{"formula": "GaAl4BP6", "sg": "Cm", "xc": "HSE06", "calculated energy gap [eV]": 1.84}
{"formula": "TcCuF6", "sg": "R-3", "xc": "AM05", "calculated energy gap [eV]": 0.00}
{"formula": "ordered Rb1.5K0.5CuP", "sg": "Pm", "xc": "DD-PBE0", "calculated energy gap [eV]": 2.03}
{"formula": "YFeIrSi2", "sg": "I-4m2", "case": "+2% biaxial strain in the (001) plane", "xc": "HISS+SOC", "calculated energy gap [eV]": 0.00}
{"formula": "hexagonal La2O3", "sg": "P-3m1", "xc": "GW (G0W0 from PBE)", "calculated energy gap [eV]": 5.66, "experiment": "band gap = 6.0 eV (approximate)"}
{"formula": "In4BiS3", "sg": "I4/mmm", "case": "at 6 GPa", "xc": "r²SCAN", "calculated energy gap [eV]": 0.00}
{"formula": "scheelite-type barium molybdate(VI)", "xc": "rSCAN", "calculated energy gap [eV]": 4.57, "experiment": "optical gap = 4.5 eV (scheelite, powder, ball-milled 5 h at 500 rpm, crystallite size 24 nm, UV-Vis absorption)"}
{"formula": "CaAuZn2Ga", "sg": "I4mm", "case": "using the SrAuZn2Ga cell parameters", "xc": "rSCAN", "calculated energy gap [eV]": 0.00}
{"formula": "ordered Sn0.25Si0.75Te2", "sg": "C2", "xc": "PBEsol+D3(BJ)", "calculated energy gap [eV]": 0.85}
{"formula": "Zn3Ga2Se6", "sg": "R3", "case": "-1% biaxial strain in the (10-10) plane", "xc": "LDA", "calculated energy gap [eV]": 1.14}
{"formula": "RbPbIBr2", "sg": "Cmc2_1", "xc": "PBE0", "calculated energy gap [eV]": 4.22}
{"formula": "CrRu2", "sg": "C2/m", "case": "(001) in-plane biaxial strain of -1.2%", "xc": "r²SCAN", "calculated energy gap [eV]": 0.00}
{"formula": "Mn2CAs2O2", "sg": "C2/m", "xc": "PBEsol+DMFT", "calculated energy gap [eV]": 0.00}
{"formula": "ZrGe2 (zirconium digermanide)", "sg": "P6_222", "xc": "SCAN", "calculated energy gap [eV]": 0.00, "experiment": "ZrGe2 (oC12 (ZrSi2), Cmcm): band gap = 0 eV (a metal, no gap)"}
{"formula": "Ga6PAs5", "sg": "R3", "xc": "HSE06", "calculated energy gap [eV]": 1.55}
{"formula": "MgCd3Zn2S6", "sg": "Cm", "xc": "r2SCAN+D4", "calculated energy gap [eV]": 2.08}